Simulation summary

With MACE-MPA-0 (machine-learned potential), we obtain for GaIn$_2$P$_3$ [Cm] a θ$_D$^el of 307.2 K.

With LDA, we obtain for Pb$_2$CGe [P-4m2] a θ$_D$^el of 215.2 K.

Calculations on SnSi$_3$CGe$_3$ [Cm] with PET-MAD-S 1.6 (machine-learned potential) yield a θ$_D$^el of 428.6 K.

With MACE-MPA-0 (machine-learned potential), we obtain for MoReO$_6$ [P4/mnc] a θ$_D$^el of 591.1 K.

Calculations on LiO3Cl [Pnma] with PBEsol yield a θ$_D$^el of 292.5 K.

Calculations on SnCo [Pm-3m] with r2SCAN yield a θ$_D$^el of 175.6 K.

Calculations on Be$_3$CdS$_3$Se [P3m1] with PBEsol yield a θ$_D$^el of 419.3 K.

With r2SCAN, we obtain for NaReO4 [I41/a] (on the lattice of AgReO4) a θ$_D$^el of 230.8 K.